First-principles data

Formula & System & Method & Remark & CBM weight on Ge [%] & Minority-spin CBM minus majority-spin CBM [eV] \\
\hline
2H-WS2 (P63/mmc) with Ge on 2.08% of the S sites (7.7×10²⁰ cm⁻³) & bulk layered crystal, periodic array of neutral dopants, at the undoped r2SCAN+rVV10 lattice, site symmetry 3m, no spin-orbit coupling & LAK on r2SCAN+rVV10 geometries & not checked against measurements; another form is close in energy, and other methods may prefer it & 1.1 & 0.036 \\